formula & symmetry & case & functional & remark & change in the relaxed work of separation per Os atom (its segregation energy from the crystal to the new surface, negative if it embrittles) [eV] & relative change in the relaxed work of separation (from the pure crystal's) [%] \\
\hline
Al & Fm-3m & cleavage through a sheet of Os on Al sites in the (111) plane, 3.63 Os per nm² or 1 per 4 primitive cells of the plane, neutral cell, cut between atomic planes 2.30 Å apart & DFT (r2SCAN) & this method missed its lab check & 0.48 & 14.8 \\